Calculated properties

crystal; space group; case; theory; remark; result
Al(CH3)Cl(ads) → AlCl(ads) + CH3(ads) on Al3Ta(110) with Al termination; -; -; optB88-vdW//rev-vdW-DF2; this method puts whole depositions too far uphill; ΔE_r (each adsorbed species calculated separately) 0.66 eV
loss of Cl⁻ from WSCl4 on gas-phase electron attachment to leave neutral WSCl3; -; -; PBE0-D3(BJ)//ωB97X-D3(BJ); not checked against measurements; minimum energy thermochemically required for the reaction at 0 K -0.58 eV
NiAl (110) surface, bare before adsorption, with 1.1 × 10¹⁴ N atoms/cm² adsorbed; -; 0.92 nm² cell; r²SCAN+rVV10; -; "mean Bader charge before modification of surface Ni bonded to 1 N of the added atoms -1.80 e; mean net atomic charge (Bader) after modification, surface Ni with 1 added N neighbours -1.11 e; pre-modification average Ni–Al back-bond distance (bonds that remain unbroken) at surface Ni sites that bind 1 added N 2.448 Å; mean interatomic distance along intact Ni–Al back bonds in the modified surface, for surface Ni binding 1 added N 2.504 Å"
gas-phase dissociative ionization e⁻ + AlMe(NEtMe) → AlMe⁺ + NEtMe + 2 e⁻; -; -; r²SCAN-D4//ωB97X-D3(BJ); not checked against measurements; minimum energy thermochemically required for the reaction at 0 K 10.02 eV
the reaction C2* → 2 C* on Si-terminated IrSi(011) (axes b < a < c); -; -; RPBE//rev-vdW-DF2; not checked against measurements; ΔE_r (each adsorbed species calculated separately) 1.38 eV
WF6 + BCl3 → WClF5 + BCl2F (gas-phase ligand exchange); -; -; transition-state theory with Eckart tunneling on ωB97M-V//ωB97X-D3(BJ); not checked against measurements; "decadic logarithm of the fraction of reactive collisions in the infinite-pressure limit at 100 °C -15.1; decadic logarithm of the fraction of reactive collisions in the infinite-pressure limit at 200 °C -12.8; decadic logarithm of the fraction of reactive collisions in the infinite-pressure limit at 300 °C -11.4; decadic logarithm of the fraction of reactive collisions in the infinite-pressure limit at 400 °C -10.3"
AlN; -; Al-site Cr, charge +1, 2 unpaired electrons, no free-carrier scattering, 1e20 defects/cm³, averaged over directions; PBEsol (partly with r²SCAN force constants) + T-matrix and Boltzmann transport; "the same calculation in r2SCAN missed its lab check on dopants that give free carriers; leaves out scattering by the defect's spin or reorientation"; LTC at 300 K with the defect modelled solely by its mass difference ΔM 221 W/(m·K)
the reaction Ir(CH2CHCH2)3* → Ir(CH2CHCH2)2(CH2CCH2)* + H* on Ir(111); -; -; r²SCAN+rVV10//rev-vdW-DF2; this method puts whole depositions too far uphill; ΔE_r (each adsorbed species calculated separately) -3.25 eV
Na2CdSn; P63/mmc, hexagonal; r2SCAN structure; r²SCAN + Boltzmann transport with a constant relaxation time; "this method missed its lab check on Hall coefficients for a constant mean free path; its Fermi surface is small, so slight doping could change this greatly; so anisotropic that a polycrystal's value can lie far from the mean"; "low-field Hall coefficient R_0 for H ∥ a at T = 295 K -389 ×10⁻¹⁰ m³/C; ordinary weak-field Hall coefficient at 295 K with the field along the c axis (negative for electron-like carriers) 645 ×10⁻¹⁰ m³/C; ordinary Hall coefficient R_0 in the weak-field limit at 295 K, averaged over directions (negative for electron-like carriers) -44.2 ×10⁻¹⁰ m³/C"
Pt5AgSi; P4/mmm; (100) top surface, current along [010], single crystal with fully diffuse surfaces; r²SCAN + a Boltzmann size-effect model; "not checked against measurements; its bulk resistivity comes from a calculation that missed its lab check"; "295 K resistivity of a 5 nm-thick film 23.2 uOhm cm; 295 K resistivity of a 10 nm-thick film 18.3 uOhm cm; 295 K resistivity of a 20 nm-thick film 15.4 uOhm cm"
CH2NH adsorbed on the (131) surface of C54-phase TiSi2 with mixed Si/Ti termination (lattice parameters a < b < c); -; -; RPBE//rev-vdW-DF2; the same calculation in rev-vdW-DF2 missed its lab check on binding energies; "ΔG_ads (harmonic approximation, 200 °C, 10 Pa) -0.09 eV; ΔG_ads (harmonic approximation, 300 °C, 10 Pa) 0.18 eV; ΔG_ads (harmonic approximation, 400 °C, 10 Pa) 0.46 eV"
antipolar orthorhombic (Pbca) ZrO2 with Si on 6.25% of the cation sites; -; clamped to the polar phase's (111) plane at -2% biaxial strain, in its own lowest orientation, one quasi-random Zr30Si2O64 cell; r²SCAN+rVV10; -; "mean net Bader charge of Si 3.29 e; mean net Bader charge of Zr 2.69 e; mean net Bader charge of O -1.36 e"